Simulation summary

Mo native oxide, modeled as a-MoO<sub>3</sub> with 4.1 OH/nm², reaction [C4H9S]* + Ru(tmm)(CO)3 → [C4H9S]Ru(tmm)(CO)2* + CO (Ru(tmm)(CO)3 = tricarbonyl(trimethylenemethane)ruthenium) at a full inhibitor layer of butanethiol (bound by BuSH + OH* → C4H9S* + H2O; 4.1 per nm²), slab cell with a surface area of 1.46 nm² | rev-vdW-DF2//r2SCAN+rVV10 (remark: not checked against measurements; one patch of a glass that a learned potential made) | ΔE<sub>r</sub> for forming the adsorbed products from the non-interacting reactants 1.06 eV | net reaction energy with reactants and products at infinite separation 1.16 eV
Cl-covered Cu(100) (θ = 0.5 ML, fourfold hollow, c(2×2)), reaction Cl* + MoO2Cl2 → MoO2Cl3* (bound by one of its O in the place of that Cl), slab cell with a surface area of 1.01 nm² | optB88-vdW//r2SCAN+rVV10 (remark: not checked against measurements; the product is barely a minimum) | ΔE<sub>r</sub> for forming the adsorbed products from the non-interacting reactants 0.32 eV
clean TiN(100), reaction ZrCl4 → ZrCl3* + Cl* at a full inhibitor layer of aniline (bound by aniline → C6H6N* + ½ H2; 4.5 per nm²), slab cell with a surface area of 1.78 nm² | r2SCAN+rVV10 (remark: not checked against measurements; other bonds change too; the inhibitors move aside, over an unknown barrier) | ΔE<sub>r</sub> for forming the adsorbed products from the non-interacting reactants -0.11 eV
α-cristobalite SiO<sub>2</sub>(101) with a surface Si-H density of 4.9 nm⁻², reaction Si-H* + HfCp(NMe2)3 → Si-NMe2* + HfH(C5H5)(NMe2)2 (HfCp(NMe2)3 = (cyclopentadienyl)tris(dimethylamido)hafnium), slab cell with a surface area of 1.63 nm² | ωB97M-V//r2SCAN+rVV10 (remark: not checked against measurements) | ΔE<sub>r</sub> for forming the adsorbed products from the non-interacting reactants -0.32 eV | net reaction energy with reactants and products at infinite separation -0.02 eV | product desorption energy 0.31 eV
a-HfO<sub>2</sub> (6.7 OH/nm²), reaction O-H* + HfCpCl3 → O-HfCl3* + CpH (HfCpCl3 = trichloro(cyclopentadienyl)hafnium) at a full inhibitor layer of acetylacetone (enol) (bound by Hacac + OH* → C5H7O2* + H2O; 3.3 per nm²), slab cell with a surface area of 1.19 nm² | HSE06-D3(BJ)//r2SCAN+rVV10 (remark: not checked against measurements; a surface atom is drawn up, over an unknown barrier; one patch of a glass that a learned potential made) | ΔE<sub>r</sub> for forming the adsorbed products from the non-interacting reactants 0.39 eV | net reaction energy with reactants and products at infinite separation 0.87 eV
Si(100)-(2×1), with one H on each dimer atom, carrying the product of Si-H* + MoCp2H2 → Si-MoH2(C5H5)* + CpH, reaction MoH2(C5H5)* + H2 → MoH3* + CpH, 1.18 nm² cell | ωB97M-V//r2SCAN+rVV10 (remark: not checked against measurements; the precursor's own reaction is doubtful) | ΔE<sub>r</sub> for forming the adsorbed products from the non-interacting reactants 0.14 eV | net reaction energy with reactants and products at infinite separation 3.26 eV | product desorption energy 3.11 eV
clean Ru(0001) surface, reaction Ru(tmm)(CO)3 → C7H5O3Ru* + H* (by C-H scission; Ru(tmm)(CO)3 = tricarbonyl(trimethylenemethane)ruthenium) at a full inhibitor layer of p-toluidine (bound by toluidine → C7H8N* + ½ H2; 1.9 per nm²), slab cell with a surface area of 1.57 nm² | r2SCAN+rVV10 (remark: not checked against measurements; no path to this product was searched; the inhibitors move aside, over an unknown barrier) | ΔE<sub>r</sub> for forming the adsorbed products from the non-interacting reactants -2.06 eV
bare (001) face of TiSi<sub>2</sub> in the C54 structure (Strukturbericht notation), reaction C4H10O3P* + H2O → BuPO3H2 + OH* at a full inhibitor layer of butylphosphonic acid (bound by BuPO3H2 → PC4H10O3* + H*; 3.8 per nm²), slab cell with a surface area of 1.57 nm² | rev-vdW-DF2//r2SCAN+rVV10 (remark: r2SCAN+rVV10 missed its lab check on layers' densities and losses; the slab has a lower form) | ΔE<sub>r</sub> for forming the adsorbed products from the non-interacting reactants 0.03 eV | net reaction energy with reactants and products at infinite separation 2.67 eV | product desorption energy 2.64 eV
bare amorphous Al2O3, reaction [C6H6N]* + Ru(tmm)(CO)3 → [C6H6N]Ru(tmm)(CO)2* + CO (Ru(tmm)(CO)3 = tricarbonyl(trimethylenemethane)ruthenium) at a full inhibitor layer of aniline (bound by aniline → C6H6N* + H*; 2.7 per nm²), 1.11 nm² cell | optB88-vdW//r2SCAN+rVV10 (remark: not checked against measurements; one patch of a glass that a learned potential made) | ΔE<sub>r</sub> for forming the adsorbed products from the non-interacting reactants 0.35 eV | net reaction energy with reactants and products at infinite separation 0.54 eV
hydroxylated w-ZnO(0001) with 5.6 bridging OH nm⁻², reaction O-H* + RuCp2 → O-Ru(C5H5)* + CpH (RuCp2 = bis(cyclopentadienyl)ruthenium), slab cell with a surface area of 1.08 nm² | HSE06-D3(BJ)//r2SCAN+rVV10 (remark: not checked against measurements; the polar slab has an unscreened field) | ΔE<sub>r</sub> for forming the adsorbed products from the non-interacting reactants 0.75 eV | net reaction energy with reactants and products at infinite separation 1.56 eV | product desorption energy 0.81 eV
Ge(100)-(2×1) with two H per dimer, one on each dimer atom, reaction Ge-H* + PH2(tBu) → Ge-PH(tBu)* + H2 (PH2(tBu) = (tert-butyl)phosphine), slab cell with a surface area of 1.28 nm² | optB88-vdW//r2SCAN+rVV10 (remark: not checked against measurements) | ΔE<sub>r</sub> for forming the adsorbed products from the non-interacting reactants -0.69 eV | net reaction energy with reactants and products at infinite separation -0.62 eV | product desorption energy 0.06 eV
bare W(110), reaction [C4H9S]* + Si2Cl6 → Cl* + [C4H9S]Si(SiCl3)Cl2 at a full inhibitor layer of butanethiol (bound by BuSH → C4H9S* + ½ H2; 6.1 per nm²), less one molecule per cell,, 1.48 nm² cell | optB88-vdW//r2SCAN+rVV10 (remark: not checked against measurements; the reference layer relaxed to a lower form) | net reaction energy with reactants and products at infinite separation 0.72 eV
bare CoSi2(111), ending in a Si-Co-Si trilayer, reaction HfCl4 → HfCl3* + Cl* at a full inhibitor layer of (dimethylamino)trimethylsilane (bound by SiMe3(NMe2) → SiC5H14N* + H*; 2.7 per nm²), 1.10 nm² cell | r2SCAN+rVV10 (remark: not checked against measurements; a surface atom is drawn up, over an unknown barrier) | ΔE<sub>r</sub> for forming the adsorbed products from the non-interacting reactants -0.12 eV
bare Mo(110), reaction [O]* + MoF6 → F* + [O]MoF5* at a full inhibitor layer of acetic acid (bound by AcOH → C2H3O* + O* + ½ H2; 3.9 per nm²), 1.54 nm² cell | rev-vdW-DF2//r2SCAN+rVV10 (remark: not checked against measurements; other bonds change too; what leaves is a radical) | net reaction energy with reactants and products at infinite separation 3.80 eV
a-Si<sub>3</sub>N<sub>4</sub> with 4.3 F/nm² and 4.3 NH/nm², reaction N-H* + Ru(dmbd)(CO)3 → N-Ru(CO)3(dmbd·H)* (Ru(dmbd)(CO)3 = tricarbonyl(2,3-dimethylbutadiene)ruthenium), slab cell with a surface area of 1.16 nm² | r2SCAN+rVV10 (remark: not checked against measurements; its edge-sharing tetrahedra may be unusually reactive; one patch of a glass that a learned potential made; the slab has a lower form) | ΔE<sub>r</sub> for forming the adsorbed products from the non-interacting reactants -0.15 eV